Calculated properties

Crystal & Space group & Method & Result \\
\hline
C₁₆H₁₀HgN₄O₂ & P1̄ & rVV10 & average electron effective mass 1.04 m₀ \\
La₂Ag₃Pd & Pmm2 & SevenNet-0 (machine-learned potential) & formation energy per atom -0.45 eV/atom \\